DFT results

Formula; Symmetry; System; Functional; Density [g/cm³]; Mean distance to the nearest neighbour [Å]; Lattice constant a [Å]; Lattice constant b [Å]; Lattice constant c [Å]; Β of the conventional cell [°]
CrTi2HfC2N2; Cm; Cm order with 54% unlike pairs; DFT (r2SCAN); 7.664; 2.112; 10.11; 3.089; 10.66; 100.1